First-principles data

* half-Heusler TiIrSb (F-43m), temperature: 300: r2SCAN meta-GGA four-phonon contribution to the total scattering rate of heat-carrying phonons at 300 K (BTE, r2SCAN) 4 %, thermal-conductivity-weighted median phonon mean free path at 300 K from r2SCAN BTE calculations 88.3 nm
* AlNbO3 (P-6m2), temperature: 300, grain: 20: r2SCAN meta-GGA four-phonon contribution to the total scattering rate of heat-carrying phonons at 300 K (BTE, r2SCAN) 4 %, thermal-conductivity-weighted median phonon mean free path at 300 K from r2SCAN BTE calculations 61.6 nm
* tetragonal B2 S4 Sr1 (I422), temperature: 300: r2SCAN meta-GGA four-phonon contribution to the total scattering rate of heat-carrying phonons at 300 K (BTE, r2SCAN) 8 %, thermal-conductivity-weighted median phonon mean free path at 300 K from r2SCAN BTE calculations 28.2 nm
* orthorhombic Cs1 P1 (P212121), temperature: 300: r2SCAN+rVV10 four-phonon contribution to the total scattering rate of heat-carrying phonons at 300 K (BTE, r2SCAN) 12 %, thermal-conductivity-weighted median phonon mean free path at 300 K from r2SCAN BTE calculations 3.6 nm
* tetragonal F1 Lu1 S1 (P4/nmm), temperature: 300: r2SCAN meta-GGA four-phonon contribution to the total scattering rate of heat-carrying phonons at 300 K (BTE, r2SCAN) 7 %, thermal-conductivity-weighted median phonon mean free path at 300 K from r2SCAN BTE calculations 17.6 nm
* NaBa2IO6 (Fm-3m), temperature: 300: r2SCAN meta-GGA four-phonon contribution to the total scattering rate of heat-carrying phonons at 300 K (BTE, r2SCAN) 30 %, thermal-conductivity-weighted median phonon mean free path at 300 K from r2SCAN BTE calculations 23.8 nm
* trigonal O6 Rh2 U1 (P-31m), temperature: 300: r2SCAN+rVV10 four-phonon contribution to the total scattering rate of heat-carrying phonons at 300 K (BTE, r2SCAN) 4 %, thermal-conductivity-weighted median phonon mean free path at 300 K from r2SCAN BTE calculations 82.1 nm
* Cs2PdSb2 (Cmcm), temperature: 300: r2SCAN+rVV10 four-phonon contribution to the total scattering rate of heat-carrying phonons at 300 K (BTE, r2SCAN) 25 %, thermal-conductivity-weighted median phonon mean free path at 300 K from r2SCAN BTE calculations 3.9 nm